Crystal  Space group  Theory  Result
C11H17NO4  Cc  r²SCAN+rVV10  nearest-neighbour H–N distance 1.02 Å; nearest-neighbour H–O distance 1.02 Å; nearest-neighbour C–H distance 1.09 Å; nearest-neighbour C–O distance 1.23 Å; nearest-neighbour C–N distance 1.35 Å; NN C–C separation 1.49 Å
LaSc3Cu8  No. 156  DFT (r2SCAN)  NN Cu–Cu separation 2.46 Å; nearest-neighbour Sc–Cu distance 2.75 Å; nearest-neighbour La–Cu distance 2.99 Å
LiCuPuSe3  No. 63  DFT (r2SCAN)  nearest-neighbour Cu–Se distance 2.40 Å; nearest-neighbour Pu–Se distance 2.82 Å; nearest-neighbour Li–Se distance 2.93 Å
KP2TeO8  No. 147  DFT (r2SCAN)  nearest-neighbour P–O distance 1.48 Å; nearest-neighbour Te–O distance 2.05 Å; nearest-neighbour K–O distance 2.96 Å
HfGaAl  Cmmm  DFT (r2SCAN)  nearest-neighbour Hf–Al distance 2.79 Å; NN Ga–Ga separation 2.83 Å
V4CoAuC2  No. 187  DFT (r2SCAN)  nearest-neighbour V–C distance 1.99 Å; nearest-neighbour V–Co distance 2.59 Å; nearest-neighbour V–Au distance 2.81 Å
C10H8N12O2Zn2  No. 15  r²SCAN+rVV10  nearest-neighbour N–H distance 1.02 Å; nearest-neighbour C–H distance 1.08 Å; NN N–N separation 1.28 Å; nearest-neighbour C–O distance 1.29 Å; nearest-neighbour C–N distance 1.32 Å; NN C–C separation 1.38 Å
Mg3PdAu2  P4/mmm  DFT (r2SCAN)  nearest-neighbour Mg–Pd distance 2.75 Å; nearest-neighbour Mg–Au distance 2.82 Å
AgGa3Al  Pmma  DFT (r2SCAN)  nearest-neighbour Ga–Al distance 2.65 Å; nearest-neighbour Ag–Ga distance 2.74 Å
Ca6AgIn  No. 139  DFT (r2SCAN)  nearest-neighbour Ca–Ag distance 3.26 Å; nearest-neighbour Ca–In distance 3.26 Å; NN Ca–Ca separation 3.58 Å
C10H8CdCl2I2N2  No. 14  r²SCAN+rVV10  nearest-neighbour H–C distance 1.08 Å; nearest-neighbour N–C distance 1.34 Å; NN C–C separation 1.39 Å; nearest-neighbour C–Cl distance 1.73 Å; nearest-neighbour N–Cd distance 2.44 Å; nearest-neighbour H–I distance 2.80 Å
LaPd2Zn10  Fmmm  DFT (r2SCAN)  NN Zn–Zn separation 2.59 Å; nearest-neighbour Pd–Zn distance 2.60 Å; nearest-neighbour La–Zn distance 3.15 Å
MnAu2Cl8  C2/c  r²SCAN+U+rVV10  nearest-neighbour Au–Cl distance 2.28 Å; nearest-neighbour Mn–Cl distance 2.53 Å
Rb4TiO4  No. 2  DFT (r2SCAN)  nearest-neighbour Ti–O distance 1.83 Å; nearest-neighbour Rb–O distance 2.75 Å
W5CrIr6  No. 71  DFT (r2SCAN)  nearest-neighbour Cr–Ir distance 2.73 Å; nearest-neighbour W–Ir distance 2.73 Å
C14H18N2S6  P-1  r²SCAN+rVV10  nearest-neighbour C–H distance 1.09 Å; nearest-neighbour C–N distance 1.37 Å; NN C–C separation 1.38 Å; nearest-neighbour C–S distance 1.64 Å